First-principles data

Crystal & Space group & Case & Functional & Result \\
\hline
D023 hafnium trialuminide & I4/mmm & uniaxially strained by +2% along [001], zero transverse strain & PET-OMat-S (machine-learned potential) & E_strained − E_unstrained 3.507 meV atom⁻¹; uniaxial stress σ (positive in tension) 3.272 GPa \\
rhombohedral perovskite potassium metaniobate & - & -2.4% [11-20] uniaxial strain & optB88-vdW & E_strained − E_unstrained 4.040 meV atom⁻¹; uniaxial stress σ (positive in tension) -4.131 GPa \\
PbSnO2 & - & sheet, +2% uniaxial strain in its plane, at right angles to a shortest lattice vector, other dimensions held & PBE & E_strained − E_unstrained 1.344 meV atom⁻¹; σ2D (uniaxial, tensile positive) 0.622 N/m \\
Mg3Na2P2S & P4/mmm & -0.8% biaxial strain parallel to (001) & SevenNet-0 (machine-learned potential) & E_strained − E_unstrained 0.869 meV atom⁻¹; average in-plane stress (tensile positive) -0.926 GPa \\